DFT results

When the bound P–vacancy pair, with the vacancy on the C site, in titanium(IV) carbide [Fm-3m, No. 225] (P coordinated by 6 Ti) is calculated with r2SCAN meta-GGA, the minimum P-Ti distance is 2.30 Å and the off-center displacement of P from the vacancy at the nearest ideal C site is 0.00 Å.
When interstitial P in titanium monosilicide [Pnma, No. 62] (P at its preferred site, with 4 Ti and 4 Si in its coordination shell) is calculated with r2SCAN meta-GGA, the minimum P-Ti distance is 2.27 Å, the minimum P-Si distance is 2.41 Å and the distance between the P atom and the closest Ti site of the perfect lattice is 1.97 Å.